Mn3Sn [P6_3/mmc]
functional: DFT (PBE)
net magnetization: 1.30 μ_B/atom

CsVBr3 [P63/mmc]
functional: PBEsol0
remark: not the ground state
net magnetization: 0.60 μ_B/atom

Mn6ZnHgCN [P4mm], 1 + 1 superlattice
functional: DFT (PBE)
remark: doubtful
net magnetization: 1.51 μ_B/atom

NiPd [P4/mmm], 3 + 3 superlattice
functional: revPBE
net magnetization: 0.44 μ_B/atom

CrSe2, freestanding sheet, two layers, turned 180°, Se over Cr
functional: r2SCAN+rVV10
net magnetization: 0.77 μ_B/atom

ZrTiCl2F2 [P-6m2], 1 + 1 superlattice
functional: DFT-LDA
remark: doubtful
net magnetization: 0.21 μ_B/atom

Ag2MnCoO4 [P-6m2], 2 + 2 superlattice
functional: DFT (PBEsol)
net magnetization: 0.28 μ_B/atom

CrMoNi6 [Pmm2], 1 + 1 superlattice
functional: DFT (PBEsol)
net magnetization: 0.20 μ_B/atom

Fe2NiPt [Pmmm]
functional: DFT (PBEsol)
net magnetization: 1.60 μ_B/atom

Fe2PtB3 [Cmcm]
functional: r2SCAN meta-GGA
remark: not the ground state
net magnetization: 0.50 μ_B/atom

FeMnPdNi [Pmmm]
functional: LDA (VWN)
net magnetization: 1.64 μ_B/atom

Co2PdPtNi2 [P3m1], 1 + 1 superlattice
functional: DFT-LDA
net magnetization: 0.90 μ_B/atom

LaCeCu2Sn2 [P-3m1], 1 + 1 superlattice
functional: r2SCAN meta-GGA
net magnetization: 0.16 μ_B/atom

TiCrCoNiSb2 [R3m], 1 + 1 superlattice
functional: DFT (PBEsol)
net magnetization: 0.50 μ_B/atom

EuGe2 [P6/mmm]
functional: DFT-LDA
net magnetization: 2.28 μ_B/atom

Co6AgIr [P-6m2], 1 + 1 superlattice
functional: DFT (PBEsol)
net magnetization: 1.39 μ_B/atom

CoPtNi [P3m1]
functional: r2SCAN meta-GGA
net magnetization: 0.98 μ_B/atom

CrFeTe2 [Pmma], 1 + 1 superlattice
functional: DFT (PBE)
remark: not the ground state
net magnetization: 1.26 μ_B/atom

CoRh [P4/mmm], 1 + 1 superlattice
functional: DFT (PBEsol)
net magnetization: 1.15 μ_B/atom

Fe2CoPt3Rh2 [Pmm2]
functional: rSCAN
net magnetization: 1.33 μ_B/atom

Fe2SbSe [P-6m2]
functional: HSE06 hybrid DFT
net magnetization: 1.14 μ_B/atom

MnFe3Ni3Co [Amm2], 1 + 1 superlattice
functional: DFT (PBE)
net magnetization: 1.91 μ_B/atom

LaCeCl6 [P-6]
functional: rSCAN
net magnetization: 0.12 μ_B/atom

Heusler Co2MnTi [Fm-3m]
functional: r2SCAN meta-GGA
remark: doubtful
net magnetization: 1.25 μ_B/atom